Computed values

Al(CH₃)₂Br adsorbed on the Mo(321) surface
functional: optB88-vdW//rev-vdW-DF2
remark: the same calculation in rev-vdW-DF2 missed its lab check on binding energies; some starts fell apart, so it may be short-lived
harmonic free energy of adsorption at 10 Pa (200 °C): -1.37 eV
harmonic free energy of adsorption at 10 Pa (300 °C): -1.07 eV
harmonic free energy of adsorption at 10 Pa (400 °C): -0.78 eV

Zn(C2H5)(acac) adsorbed on Ru(0001), acac: acetylacetonate
functional: rev-vdW-DF2
remark: this method missed its lab check on binding energies
harmonic free energy of adsorption at 10 Pa (200 °C): -1.12 eV
harmonic free energy of adsorption at 10 Pa (300 °C): -0.79 eV
harmonic free energy of adsorption at 10 Pa (400 °C): -0.46 eV

(CH₃)₃CNH₂ adsorbed on the Si-terminated (10-11) surface of hexagonal MoSi₂
functional: rev-vdW-DF2
remark: this method missed its lab check on binding energies
harmonic free energy of adsorption at 10 Pa (200 °C): 0.13 eV
harmonic free energy of adsorption at 10 Pa (300 °C): 0.40 eV
harmonic free energy of adsorption at 10 Pa (400 °C): 0.67 eV